PET-OMat-S (machine-learned potential) gives a (001) slab of protactinium tetrachloride (PaCl4) (I41/amd) (9.4 Å slab) a surface energy σ of 0.07 J/m^2.
SOGGA predicts that the (001) surface of Rh2Ni3 (Immm) (6.4 Å film) (remark: doubtful: it includes the strain energy of another functional's geometry) has a surface energy σ of 2.58 J/m^2.
PBEsol predicts that the LiKBr2(010) surface (Cmcm) (21.7 Å slab) has a surface energy σ of 0.23 J/m^2.
EAM (force field) gives the Al2Co3Ti5(110) surface (P4/mmm) (6.1 Å slab) a surface energy σ of 1.45 J/m^2.
PET-MAD-S 1.6 (machine-learned potential) gives the InSbSnS(11-20) surface (R3m) (4.8 Å slab) a surface energy σ of 0.24 J/m^2.
HSE06 gives the (110) surface of CaYRh2 (P4/mmm) (4.8 Å film) (remark: doubtful: it includes the strain energy of another functional's geometry) a surface energy σ of 1.09 J/m^2.
mBEEF predicts that the CrTl2AgCl6(010) surface (C2/m) (13.8 Å slab) (remark: doubtful: it includes the strain energy of another functional's geometry) has a surface energy σ of 0.17 J/m^2.
rev-vdW-DF2 predicts that the PtPd2Ge2(010) surface (Cmc21) (20.4 Å slab) (remark: doubtful: it includes the strain energy of another functional's geometry) has a surface energy σ of 1.18 J/m^2.
HSE06 predicts that the ZrHfGe2(010) surface (Pmc21) (10.7 Å slab) (remark: doubtful: it includes the strain energy of another functional's geometry) has a surface energy σ of 2.28 J/m^2.
TM gives the (11-20) surface of In5NP3As (R3m) (6.1 Å film) (remark: doubtful: it includes the strain energy of another functional's geometry) a surface energy σ of 0.65 J/m^2.
PET-MAD-S 1.6 (machine-learned potential) gives the (100) surface of SrRu2SiP (I4mm) (8.2 Å film) a surface energy σ of 1.79 J/m^2.
HSE06 gives the NiHf2C(001) surface (Cmcm) (8.4 Å slab) (remark: doubtful: it includes the strain energy of another functional's geometry) a surface energy σ of 2.64 J/m^2.
EAM (force field) gives the CuAg9(100) surface (C2/m) (9.9 Å slab) a surface energy σ of 0.94 J/m^2.
r²SCAN+SOC gives the VZrS4(010) surface (Pc) (6.0 Å slab) a surface energy σ of 0.28 J/m^2.
MACE-MPA-0 (machine-learned potential) gives the Al3Ga2Zn2(100) surface (C2/m) (5.7 Å slab) a surface energy σ of 0.69 J/m^2.
SevenNet-l3i5 (machine-learned potential) predicts that the MnLiF4(010) surface (P21/c) (4.6 Å slab) has a surface energy σ of 0.32 J/m^2.
HSE06 gives the In3Rh2(0001) surface (P-3m1) (21.9 Å slab) (remark: doubtful: it includes the strain energy of another functional's geometry) a surface energy σ of 0.97 J/m^2.
Experimentally, CeO2 (Fm-3m) has a mean surface energy of 1.16 J/m² (surface enthalpy, anhydrous surface, averaged over facets, calorimetry on nanoparticles). PBEsol gives the (111) surface of ceria (CeO2) (Fm-3m) (6.2 Å film) a surface energy σ of 0.80 J/m^2.
HISS gives the ZrScGe(001) surface (P4/nmm) (15.0 Å slab) (remark: doubtful: it includes the strain energy of another functional's geometry) a surface energy σ of 1.03 J/m^2.
r²SCAN predicts that the ZnAuZr2(110) surface (P4/mmm) (8.7 Å slab) has a surface energy σ of 1.56 J/m^2.
PET-MAD-S 1.6 (machine-learned potential) predicts that the SnTe5(100) surface (P2/m) (21.9 Å slab) has a surface energy σ of 0.27 J/m^2.
PBEsol+D3(BJ) gives the Ga5P2Sb3(100) surface (Imm2) (8.3 Å slab) (remark: doubtful: it includes the strain energy of another functional's geometry) a surface energy σ of 0.90 J/m^2.
r²SCAN+SOC predicts that the Cu4PdPt4(110) surface (I4/mmm) (11.3 Å slab) (remark: doubtful: it includes the strain energy of another functional's geometry) has a surface energy σ of 2.01 J/m^2.
r²SCAN gives the Bi3La7N2(010) surface (Cmmm) (12.7 Å slab) a surface energy σ of 0.25 J/m^2.
HSE06 predicts that the NiRuSc2(110) surface (Fm-3m) (6.7 Å slab) (remark: doubtful: it includes the strain energy of another functional's geometry) has a surface energy σ of 1.88 J/m^2.
PBEsol gives the (10-10) surface of Ca3Pd2In3Ge (P-62m) (13.1 Å film) a surface energy σ of 0.94 J/m^2.
r²SCAN gives the WYO4(010) surface (Cmmm) (6.9 Å slab) a surface energy σ of 0.71 J/m^2.
SevenNet-l3i5+D3(BJ) (machine-learned potential) predicts that the (110) surface of Ca4ZnO5 (I4) (10.4 Å film) has a surface energy σ of 1.44 J/m^2.
MS-B86bl gives the Pt3W(100) surface (Pmmn) (9.1 Å slab) (remark: doubtful: it includes the strain energy of another functional's geometry) a surface energy σ of 2.11 J/m^2.
MACE-MPA-0 (machine-learned potential) predicts that the Zn6Cu2Mn(001) surface (C2/m) (11.3 Å slab) (remark: not the ground state) has a surface energy σ of 1.00 J/m^2.
HSE06 gives the ReTl2Cl6(111) surface (Fm-3m) (11.2 Å slab) (remark: not the ground state) a surface energy σ of 0.04 J/m^2.
CHGNet 0.3.0 (machine-learned potential) gives the Ni4PdFe(110) surface (C2/m) (12.8 Å slab) a surface energy σ of 1.56 J/m^2.